Calculated properties

- O₈Pb₃Sb₂ (C2/m): DFT-LDA effective mass of electrons 0.37 mₑ
- calcium scandate (Pnma): DFT (PBEsol) directional harmonic mean hole mass ⟨1/m_h*⟩⁻¹ 1.695 mₑ